First-principles data

tetragonal CrIn (space group P4/nmm) by DFT-PBEsol (remark: not the ground state; doubtful) -> E<sub>f</sub> 0.3 eV/atom